We ran DFT-PBE on CeTaO4 (space group Cmc21) and found that its energy of formation is -3.14 eV/atom.